Computed values

Q: What does PBEsol on HSE06 geometries give for the vacancy–fluorine complex ($\mathrm{V_{O}}$–$\mathrm{F_{O}}$) in hexagonal lanthanum(III) oxide (charge -1, spin 1, on the O site with 6 La at a mean 2.73 Å and the O site with 4 La at a mean 2.39 Å, about Cs symmetry, nucleus: La with 6 O at 2.31 to 2.75 Å and 1 F at 2.93 Å, 3.71 Å from the atom with the most spin) (remark: hardly checked against measurements for such a metal; the orbital term is left out, and may be large; the isotropic part lacks core polarization)?
A: The isotropic HFCC for lanthanum-139 is 64.9 MHz and the anisotropic ¹³⁹La hyperfine coupling constant b (A∥ = a + 2b) is 7.48 MHz.